First-principles data

At the DFT-r2SCAN level, tetragonal PuOCl (plutonium oxychloride) (space group P4/nmm) shows a calculated Eg (direct) of 0.29 eV. According to DFT-HSE06, LuScO3 (space group R-3) has a calculated Eg (direct) of 6.38 eV. At the DFT-HSE06 level, Sr2HfZrO6 (space group Fm-3m) shows a calculated Eg (direct) of 5.10 eV and a density of 6.38 g cm⁻³. According to r2SCANh, trigonal AsNOTh₂ (space group P3m1) has a calculated Eg (direct) of 1.86 eV, a density of 9.51 g cm⁻³ and an E_hull (compound itself excluded from the hull) of -23 meV/atom. At the r2SCANh level, orthorhombic Ba₂O₆PbTi (space group Amm2) shows a calculated Eg (direct) of 2.39 eV, a density of 7.20 g cm⁻³ and an E_hull (compound itself excluded from the hull) of 15 meV/atom. According to DFT-HSE06, monoclinic Cu₂Na₃Se₄Y (space group P2₁/m) has a calculated Eg (direct) of 1.86 eV, a density of 4.57 g cm⁻³ and an E_hull (compound itself excluded from the hull) of 41 meV/atom. According to DFT-PBE, monoclinic Cl₇CsTi₂ (space group P2/c) has a calculated Eg (direct) of 0.32 eV. According to DFT-HSE06, monoclinic AuBiS₂ (space group P2₁/m) has a calculated Eg (direct) of 1.82 eV.